TiVSe2Te2 [Pm], sheet, 2 layers by PBE+D3(BJ) (remark: doubtful) → work function 4.6 eV
wurtzite aluminum phosphide, (11-20)-oriented surface, t_film = 5.8 Å by PBE0@PBE → ionization energy 6.6 eV